DFT results

| crystal | symmetry | method | net moment [μB per atom] |
|---|---|---|---|
| FeNbF6 | P-1 | r²SCAN+U | 0.38 |
| NaLaNiWO6 | P21/m | r²SCAN+U | 0.00 |